Calculated properties

r2SCAN run on Tl3Ga9O2S13 (space group P-6) (remark: signs depend on the cell's orientation) finished: r11 (electronic contribution) = -0.31 pm/V, r22 (electronic contribution) = 0.94 pm/V
r2SCAN run on YZnPO (space group R-3m), at 300 K finished: single-grain lattice thermal conductivity κl (a axis, 100 nm grain) = 5.7 W/(m K), phonon thermal conductivity in the b direction inside one 100 nm grain = 5.7 W/(m K), c-axis lattice thermal conductivity of a single 100 nm grain = 3.1 W/(m K)
r2SCAN + spin-orbit coupling run on Sr6ScGa(BO3)6 (space group R-3), holes (remark: The holes are so heavy that they may hop rather than move in bands, which the calculation assumes) finished: thermopower at 300 K for a doping level of 1e+18 cm⁻³ = 812 uV/K, thermopower at 300 K for a doping level of 1e+19 cm⁻³ = 614 uV/K, thermopower at 300 K for a doping level of 1e+20 cm⁻³ = 416 uV/K, thermopower at 300 K for a doping level of 1e+21 cm⁻³ = 220 uV/K
HSE06 + spin-orbit coupling run on Ga4La3Cl (space group I4/mcm), holes finished: thermopower at 600 K for a doping level of 1e+18 cm⁻³ = -3 uV/K, thermopower at 600 K for a doping level of 1e+19 cm⁻³ = -3 uV/K, thermopower at 600 K for a doping level of 1e+20 cm⁻³ = -3 uV/K, thermopower at 600 K for a doping level of 1e+21 cm⁻³ = -3 uV/K
r2SCAN+rVV10 and r2SCAN run on MgCaBaP2 (space group Cmc2_1) (remark: signs depend on the cell's orientation) finished: piezoelectric constant d15 = 2.0 pC/N, piezoelectric constant d24 = 8.5 pC/N, piezoelectric constant d31 = -1.7 pC/N, piezoelectric constant d32 = 11.2 pC/N, piezoelectric constant d33 = -15.1 pC/N
r2SCAN + spin-orbit coupling run on Ba2BiSbO6 (space group R-3), electrons finished: thermopower at 300 K for a doping level of 1e+18 cm⁻³ = -475 uV/K, thermopower at 300 K for a doping level of 1e+19 cm⁻³ = -280 uV/K, thermopower at 300 K for a doping level of 1e+20 cm⁻³ = -117 uV/K, thermopower at 300 K for a doping level of 1e+21 cm⁻³ = -41 uV/K
r2SCAN run on In2NiY (space group Cmcm) (remark: without LO-TO splitting) finished: top zone-centre optical mode = 197 cm^-1
r2SCAN+U+rVV10 run on MnSe2I12 (space group C2/m) finished: on-site magnetic moment m_Mn = 4.48 μ_B
r2SCAN+rVV10 run on AgMg2GaSe4 (space group I-42m) (remark: without LO-TO splitting) finished: top zone-centre optical mode = 288 cm^-1
r2SCAN + spin-orbit coupling run on α-silver gallium oxide (space group R-3m) (remark: The undoped crystal's own electrons and holes change the coefficient by 10 μV/K or more up to 10¹⁸ per cm³ at 900 K, and the second set's often at heavier doping and lower temperature too. Those values hang on the gap, and on giving electrons and holes the same relaxation time. r2SCAN usually makes a gap too narrow. HSE06 gives these bands a gap of 2.01 eV) finished: intrinsic carrier conc. (T = 600 K) = 3.3e+15 cm⁻³, intrinsic carrier conc. (T = 900 K) = 2e+17 cm⁻³
r2SCAN run on layered antiperovskite Li7O2Br3 (space group I4/mmm) finished: rms vibrational amplitude of lithium along a single axis at T = 298 K = 0.143 Å, rms vibrational amplitude of oxygen along a single axis at T = 298 K = 0.093 Å, rms vibrational amplitude of bromine along a single axis at T = 298 K = 0.113 Å
r2SCAN run on AuAgY2O4 (space group P-6m2) finished: high-frequency edge of the phonon DOS = 680 cm^-1, highest zone-center longitudinal optical phonon frequency = 680 cm^-1, arithmetic mean of the phonon frequencies = 280 cm^-1, Debye temperature from the mean phonon frequency = 537 K, largest frequency gap in the phonon band structure = 22 cm^-1, zero-point energy = 52.1 meV per atom
r2SCAN run on W7Ti (space group Im-3m) finished: rms vibrational amplitude of titanium along a single axis at T = 298 K = 0.054 Å, rms vibrational amplitude of tungsten along a single axis at T = 298 K = 0.047 Å
r2SCAN+rVV10 run on In2BiSe4 (space group P4/nnc), calculated at 300 K finished: cubic anharmonic force as a percentage of the harmonic force at classical thermal displacements = 19, percentage share of four-phonon interactions in the scattering of heat-conducting phonons = 11, percent of lattice heat conduction due to interband phonon tunneling = 7
r2SCAN run on SnHg2SiP4 (space group I-4) finished: centre of the most intense infrared absorption band = 449 cm^-1, maximum IR mode intensity = 1160 km/mol, total infrared absorption intensity = 3303 km/mol, max. polar LO freq. = 463 cm^-1
r2SCAN+rVV10 run on V2CrS6 (space group P2/c), calculated at 600 K finished: median vg of heat-carrying phonons along the direction of lowest κ = 2.0 km/s, median τ of heat-carrying phonons along the direction of lowest κ = 17 ps